DFT results

TASK run on Si_2Ge≡Ge• dangling bond with added F, near the SiO₂/relaxed Si₀.₇₅Ge₀.₂₅(001) interface, distance from interface 1 into the Si₀.₇₅Ge₀.₂₅: 0.9 Å (remark: one site in one model; shallow levels aren't counted; a lower structure may be missing) finished: stable charge state for EF from EV to EC in Si₀.₇₅Ge₀.₂₅ = 0.00 e